First-principles data

double perovskite barium zinc tungstate by DFT-LDA → computed largest gap near EF 2.987 eV, computed energy gap between occupied and unoccupied states 2.987 eV
ordered Hg0.8Zn0.2Se in #8 by PBE0 → computed largest gap near EF 0.492 eV, computed energy gap between occupied and unoccupied states 0.492 eV